{"compound": "free-standing (011) slab of monoclinic (P21/c) Hf₀.₅Zr₀.₅O₂ with 8 cation layers", "system": "Hf and Zr in alternate planes, with 1 NH3 taken up on each face per 38 Å² cell", "method": "r2SCAN+rVV10", "remark": "the same calculation in HSE06 missed its lab check; sensitive to the arrangement of H; the k-mesh can miss a band edge", "bulk-referenced IP of the surface with the higher vacuum energy [eV]": 6.15, "bulk-referenced IP of the surface with the lower vacuum energy [eV]": 6.12}
{"compound": "clean W(110)", "system": "C atom (in C8H21N2Si; bonded to 2 H, N and C; C-N 1.49 Å, C-C 1.51 Å) of reacted SiH2(NEt2)2 (split into C8H21N2Si (on W) and H (on W)), coverage 0.67 per nm²", "method": "RPBE ΔSCF on r2SCAN+rVV10 geometries", "remark": "not checked against measurements; other products may be lower", "core-level C 1s binding-energy shift (relative to C bonded to 2 H, N and C in gaseous SiH2(NEt2)2, after adding the adsorbate-free surface's work function) [eV]": -0.51}
{"compound": "a single Zr adatom on TiN(111), with a full layer of NH in the places of the next N", "method": "transition-state theory on rev-vdW-DF2 with r2SCAN+rVV10's prefactor", "remark": "the same calculation in r2SCAN+rVV10 missed its lab check on barriers; the adatom is metastable, as it's lower once it enters or rearranges the surface; it has partly or wholly broken a bond of the surface; an idealized termination", "jump rate per path along the easiest diffusion direction at 25 °C [s⁻¹]": 5.4e-10, "jump rate per path along the easiest diffusion direction at 100 °C [s⁻¹]": 1.5e-05, "jump rate per path along the easiest diffusion direction at 250 °C [s⁻¹]": 1.7, "jump rate per path along the easiest diffusion direction at 400 °C [s⁻¹]": 1100}
{"compound": "TS of the protolysis Ti(OH)F₃(g) + H₂O(g) → Ti(OH)₂F₂(g) + HF(g)", "system": "singlet path", "method": "ωB97X-D3(BJ)", "d(Ti–F) of the breaking bond [Å]": 2.15, "Mayer bond index of the breaking Ti···F bond": 0.41, "d(H–O) of the breaking bond [Å]": 1.23, "Mayer bond index of the breaking H···O bond": 0.42, "distance between the Ti and O atoms of the bond being made [Å]": 1.96, "Mayer bond index for the forming Ti-O bond": 0.69}
{"compound": "InGaZnO₄", "space_group": "P2/m", "system": "oxygen self-interstitial neighboring an aluminum-on-gallium substitution, with its cations ordered, net spin 1 μB at charge -1 and 0 μB at charge -2, in a metastable form at charge -2", "method": "HSE06 hybrid DFT", "remark": "one charge is never the lowest (negative U); the pair isn't bound at some charges; one vibration describes it poorly; such values missed their lab check", "Huang-Rhys parameter for charge state -1, from the relaxed geometry of charge state -2": 53, "effective phonon energy ħΩ in charge state -1, along the -1/-2 configuration coordinate [meV]": 22, "Huang-Rhys parameter for charge state -2, from the relaxed geometry of charge state -1": 55, "effective phonon energy ħΩ in charge state -2, along the -1/-2 configuration coordinate [meV]": 32, "full width at half maximum of the emission band at 0 K for hole capture at charge -2 [eV]": 0.37}
{"compound": "amorphous phase of In-Ga-Zn-O with 10:1:1 cation stoichiometry", "system": "metal with a share of the trapped electrons at an O vacancy holding one H (charge -1; with two electrons trapped on metals)", "method": "r2SCAN meta-GGA", "remark": "such values missed their lab check; a learned potential made the glass; most sites may ionize in a larger cell; some sites aren't minima in HSE06; some sites include a lasting rearrangement of the glass; most sites are probably less stable than at charge +1", "⁷¹Ga nuclear quadrupole coupling constant C_Q (mean absolute value, 7 sites with Ga in that position) [MHz]": 20.8, "lowest gallium-71 quadrupolar coupling magnitude C_Q across 7 sites where the atom is gallium [MHz]": 12.9, "largest magnitude of the ⁷¹Ga quadrupole coupling constant C_Q over 7 sites where the metal is Ga [MHz]": 52.4, "1σ dispersion of the absolute quadrupole coupling constant C_Q of gallium-71 over 7 sites occupied by gallium [MHz]": 14.1}
{"compound": "sphalerite ZnTe", "system": "germanium-on-zinc substitution, net spin 0 μB at charge +2 and 1 μB at charge +1", "method": "r2SCAN meta-GGA", "remark": "such values missed their lab check", "Franck–Condon energy EFC in final charge state +2, from the ground-state geometry of initial charge state +1 [eV]": 0.26, "Huang-Rhys parameter for charge state +2, from the relaxed geometry of charge state +1": 17, "effective phonon energy ħΩ in charge state +2, along the +2/+1 configuration coordinate [meV]": 14, "Franck–Condon energy EFC in final charge state +1, from the ground-state geometry of initial charge state +2 [eV]": 0.29, "Huang-Rhys parameter for charge state +1, from the relaxed geometry of charge state +2": 19, "effective phonon energy ħΩ in charge state +1, along the +2/+1 configuration coordinate [meV]": 14}
{"compound": "SiH₂I₂* → SiHI₂* + H* on I-precovered, Si-terminated tetragonal MoSi₂(112) (5.6 I/nm²)", "system": "1.24 nm² cell", "method": "RPBE//rev-vdW-DF2", "remark": "the barrier may be far too high, as the path may not begin at the reactant's lowest pose; the surface itself rearranges; the layer rearranges into a higher form than its reference, and a lower one may exist; the search may have missed a lower arrangement of the layer", "transition-state energy relative to the gas-phase reactant [eV]": 2.79}
{"compound": "decomposition of adsorbed CF₃C(O)CCO to adsorbed CC(CF₃)O and adsorbed CO on the Rh(100) surface", "method": "rev-vdW-DF2", "remark": "not checked against measurements", "reaction energy relative to isolated adsorbed species, without coadsorbate interactions [eV]": -0.71}
{"compound": "CH₃OH* → CH₂OH* + H* on Ru(0001) precovered with 5.9 CO/nm²", "system": "1.02 nm² cell", "method": "harmonic transition-state theory on r2SCAN+rVV10//rev-vdW-DF2", "remark": "the same calculation in rev-vdW-DF2 missed its lab check on clean surfaces' barriers", "200 °C forward rate constant, log10(k/s⁻¹)": 5.2, "300 °C forward rate constant, log10(k/s⁻¹)": 6.5, "400 °C forward rate constant, log10(k/s⁻¹)": 7.3, "lg(k_rev/s⁻¹) at 300 °C, site-normalised, unit coverages": 4.6}
{"compound": "gaseous YOF", "system": "name: fluorooxoyttrium", "method": "binary-encounter-Bethe (BEB) theory on G0W0 levels//ωB97X-D3(BJ)", "remark": "not checked against measurements", "maximum total electron-impact ionization cross section [Å²]": 8.53, "incident electron energy at maximum ionization cross section [eV]": 85}
{"compound": "diffusion of the pair of substitutional P and a vacancy on Si sites along the (114)[1-10] symmetric tilt grain boundary in C11b WSi2", "method": "GGA-PBEsol", "remark": "not checked against measurements", "migration barrier along [11̄0] [eV]": 1.39, "migration barrier along [221̄] [eV]": 2.62, "migration barrier along the easiest direction, referenced to bulk [eV]": 0.43, "migration barrier in the easiest direction minus the bulk's, plus the segregation energy [eV]": -1.30}
{"compound": "amorphous phase of In-Ga-Zn-O with 1:4:1 cation stoichiometry", "system": "O atom (neighbours Ga at 1.86 Å (which has 4 O), Ga at 1.90 Å (3 O), In at 2.25 Å (6 O); 2.49 Å from the defect) at an O vacancy with one H 3.0 Å away (charge 0; as a hydroxyl; the missing O was bonded to 1 In and 2 Ga; the metals nearest to the vacant site are Ga at 1.4 Å, In at 1.7 Å, Ga at 1.7 Å, Ga at 3.3 Å and Ga at 3.4 Å)", "method": "HSE06 on r2SCAN geometries", "remark": "not checked against measurements; a learned potential made the glass; it may ionize in a larger cell", "oxygen-17 isotropic hyperfine coupling (HFC) [MHz]": -49.6, "smallest-magnitude principal component of the oxygen-17 hyperfine interaction [MHz]": -44.1, "principal ¹⁷O hyperfine coupling constant of intermediate magnitude [MHz]": -44.5, "largest-magnitude principal value of the ¹⁷O hyperfine tensor [MHz]": -60.1}
{"compound": "α-quartz SiO₂(0001) with 9.7 geminal silanols per nm² after substituting F for 9.7 OH per nm²", "system": "one impact of a neutral 50 eV Ar atom, incident along the normal, aimed at a point 0.1 Å from the highest Si atom, on a line that passes 0.91 Å from F 1.3 Å above the top and 0.10 Å from Si at the top, slab at 0 K, depths below the host's highest atom, negative above it", "method": "r2SCAN molecular dynamics", "remark": "one trajectory, not a mean", "depth coordinate of the projectile at time 25.9 fs [Å]": -1.26, "depth coordinate of the projectile at time 38 fs [Å]": -1.01, "depth coordinate of the projectile at time 66.5 fs [Å]": -1.14, "depth coordinate of the projectile at time 137.9 fs [Å]": -2.04, "depth coordinate of the projectile at time 200.6 fs [Å]": -3.16, "depth coordinate of the projectile at time 264.7 fs [Å]": -4.33}
{"compound": "Hf/C co-substituted zinc-blende AlN with cation-site Hf and anion-site C fractions of 2.08% and 2.08% respectively", "system": "stress-free, one quasi-random Al47HfCN47 cell", "method": "r2SCAN+rVV10", "remark": "not checked against measurements", "a-axis lattice parameter [Å]": 4.382}
{"compound": "a regular Si-O bond near the interface of SiO2 on Ge(001)", "system": "1.8 Å into the amorphous SiO2 from interface 1, total charge 0, reaction: Si-O + H2 → Si-H + H-O", "method": "r2SCAN meta-GGA", "remark": "one path at one site in one model; may include a change elsewhere in the stack; not checked against measurements", "forward reaction barrier [eV]": 2.42, "reverse barrier [eV]": 1.21, "ΔE = E_final − E_initial [eV]": 1.22}
{"compound": "the gas-phase dissociation La(SiMe3)Cl2 → La(SiMe3)Cl + Cl", "method": "PBE0-D3(BJ)//ωB97X-D3(BJ)", "remark": "not checked against measurements", "energy required to break the bond at T = 0 K [eV]": 5.39}
{"compound": "SiHCl₂* → SiHCl* + Cl* on Si/Ti-terminated Ti₅Si₃(0001)", "method": "r2SCAN+rVV10//rev-vdW-DF2", "remark": "the same calculation in rev-vdW-DF2 missed its lab check; run without spin, with rev-vdW-DF2's change with spin added; the program warned about an electronic state; no saddle was found on the path", "barrier along the proposed path, relative to the adsorbed reactant [eV]": 0.49}
{"compound": "zinc-blende GaAs", "space_group": "F4̄3m", "system": "interstitial hydrogen atom neighboring a tellurium-on-arsenic substitution, in its lowest form at each charge", "method": "DD-r2SCAN", "lowest principal value of the force dipole tensor at defect charge q = 0 (positive when it dilates the crystal) [eV]": 7.1, "intermediate eigenvalue of the elastic dipole tensor in charge state 0 (positive for lattice expansion) [eV]": 7.1, "largest principal value of the elastic dipole tensor in charge state 0 (positive for lattice expansion) [eV]": 7.7}
{"compound": "the gas-phase protolysis W(OH)2Cl3 + H2O → W(OH)3Cl2 + HCl", "method": "r2SCAN-D4//ωB97X-D3(BJ)", "remark": "the same calculation in ωB97M-V missed its lab check on transition metals' reaction enthalpies; strong spin-orbit coupling is left out", "298 K reaction enthalpy [kJ mol⁻¹]": 5.8}
{"compound": "gaseous HOF", "system": "name: hypofluorous acid", "method": "binary-encounter-Bethe (BEB) theory on G0W0 levels//ωB97X-D3(BJ)", "remark": "this method missed its lab check", "maximum total electron-impact ionization cross section [Å²]": 3.31}
{"compound": "gas-phase dissociation Pt(NH2)(acac) → Pt(acac) + NH2", "system": "acac: acetylacetonato", "method": "B2GP-PLYP-D3(BJ)//ωB97X-D3(BJ)", "remark": "not checked against measurements", "energy required to break the bond at T = 0 K [eV]": 3.67}
{"compound": "the reaction Ni(dmap)2* → Ni(CH3N(CH3)CH2C(CH3)O)(dmap)* + H* on Al/Ni-terminated NiAl(110) precovered with 4.9 Al(CH3) per nm²", "system": "1.64 nm² cell, dmap: 1-dimethylamino-2-propoxide", "method": "rev-vdW-DF2", "remark": "this method missed its lab check on clean surfaces' barriers; the barrier may be too high, as the path starts above the reactants' lowest state; any barrier to entering the layer is left out", "transition-state energy relative to the gas-phase reactant [eV]": 0.07}
{"compound": "monoclinic HfO₂", "system": "oxygen vacancy neighboring a silicon-on-hafnium substitution, on the O site with 3 Hf neighbours at a mean 2.08 Å, net spin 1 μB at charge +1 and 0 μB at charge 0, in a metastable form at charge +1", "method": "r2SCAN meta-GGA", "remark": "one charge is never the lowest (negative U); such values missed their lab check", "Franck–Condon energy EFC in final charge state +1, from the ground-state geometry of initial charge state 0 [eV]": 1.37, "Huang-Rhys parameter for charge state +1, from the relaxed geometry of charge state 0": 42, "effective phonon energy ħΩ in charge state +1, along the +1/0 configuration coordinate [meV]": 29, "Franck–Condon energy EFC in final charge state 0, from the ground-state geometry of initial charge state +1 [eV]": 1.35, "Huang-Rhys parameter for charge state 0, from the relaxed geometry of charge state +1": 36, "effective phonon energy ħΩ in charge state 0, along the +1/0 configuration coordinate [meV]": 33}
{"compound": "aluminum substituting for gallium together with added fluorine near the amorphous HfO₂/amorphous InGaZnO₄ interface", "system": "2.9 Å into the amorphous InGaZnO4 from interface 1", "method": "r2SCAN meta-GGA", "remark": "one site in one model; its depth differs with its charge; not checked against measurements", "E_bind of F (isolated-atom reference, positive = stable against loss of the atom), EF at mid-gap of amorphous InGaZnO₄ [eV]": 2.95, "binding energy with respect to atomic F (positive = exothermic binding) at EF = EC of amorphous InGaZnO₄ [eV]": 3.71}
{"compound": "2×1-reconstructed Si(100) surface with each dimer atom capped by a single hydrogen atom", "system": "reaction Si-H* + P(NMe2)3 → Si-P(NMe2)2* + HNMe2 (ligand exchange on a hydrogen-ended surface), 1.18 nm² cell", "method": "HSE06-D3(BJ)//r2SCAN+rVV10 with a ωB97M-V cluster correction", "remark": "not checked against measurements", "forward barrier from the adsorbed state [eV]": 1.45, "relative energy of the TS (separated reactants = 0) [eV]": 0.88, "overall activation energy (maximum energy increase from any state to any later state, including desorption) [eV]": 1.45}
{"compound": "Ge monovacancy in the vicinity of the Si₀.₅Ge₀.₅(001)/SiO₂ interface with Si₀.₅Ge₀.₅ epitaxially strained to Si", "system": "9.0 Å into the Si0.5Ge0.5 from interface 2, at a site bonded to 2 Ge + 2 Si", "method": "HSE06 hybrid DFT", "remark": "one site in one model", "total spin magnetization in charge state +1 [Bohr magnetons]": 1, "shortest Si-Ge internuclear distance across the vacancy with the defect in charge state +1 [Å]": 3.19, "largest atomic Hirshfeld spin population, on Si, charge state +1 [Bohr magnetons]": 0.45}
{"compound": "the gas-phase dissociative ionization e⁻ + Si(OMe)2(OiPr) → Si(OMe)2⁺ + OiPr + 2 e⁻", "method": "CCSD(T)//ωB97X-D3(BJ)", "remark": "not checked against measurements", "thermochemical threshold at 0 K [eV]": 11.53}
{"compound": "interstitial H atom close to the interface between SiO₂ and 4H-SiC(11̄00)", "system": "1.7 Å into the amorphous SiO2 from interface 1, bonded to 1 O at charge +1, bonded to 1 O at charge -1", "method": "HISS", "remark": "one site in one model; its rebonding leaves an atom further out short of a bond; involves a charge that breaks a bond of the interface's own; the H stays a proton, with its electrons on the stack's own atoms; the same calculation in HSE06 missed its lab check", "effective U for charge state 0 [eV]": 1.21}
{"compound": "Zr", "space_group": "P6₃/mmc", "system": "interstitial fluorine atom, most stable site, F next to 6 Zr, F taken from HF with release of H2", "method": "r2SCAN+rVV10 on rescaled r2SCAN geometries", "remark": "not checked against measurements", "energy of solution ΔE_sol (ZPE not included) [eV]": -1.52, "solution energy with zero-point vibrational energy (ZPVE) evaluated at the r2SCAN level [eV]": -1.59}
{"compound": "the gas-phase addition WO2Cl2 + H2S → WO(OH)(SH)Cl2", "method": "PW6B95-D3(BJ)//ωB97X-D3(BJ)", "remark": "not checked against measurements", "298 K reaction enthalpy [kJ mol⁻¹]": -16.2}
{"compound": "interstitial Ir in amorphous ZnSnO₃", "system": "charge -1, Fermi level at mid-gap, mean over cells' lowest sites", "method": "DD-PBE0 on r2SCAN geometries", "remark": "not checked against measurements; a learned potential made the glass; charge or spin leaves the guest in some cells; an electronic state is unsure", "E_sol (ref. free Ir atom) [eV]": -2.27}